We ran DD-PBE0 on HSE06 geometries on a Ge-on-N substitution in GaN (charge +1, spin 1, about C3v symmetry, nucleus: Ga with 4 N at 1.94 to 1.97 Å, 3.69 Å from the atom with the most spin, mean of 6 alike) and found that its ⁶⁹Ga quadrupolar coupling constant CQ is 8.09 MHz and its site spin magnetisation (Voronoi-cell integration) is -0.001 electrons. When an O–O defect pair (O(i)–O(i)) in beta-Ga2O3 in #12 (charge +1, spin 1/2, about C1 symmetry, nucleus: Ga with 6 O at 1.92 to 2.08 Å, 2.94 Å from the atom with the most spin) is calculated with HSE06 (remark: this charge is never the stable one), the ⁶⁹Ga quadrupolar coupling constant CQ is -12.8 MHz, the ηQ is 0.69, the site spin magnetisation (Voronoi-cell integration) is -0.002 electrons, the atomic s spin population ρs (PAW sphere) is -0.001 electrons and the Np↑ − Np↓ in the atom's PAW sphere is -0.002 electrons.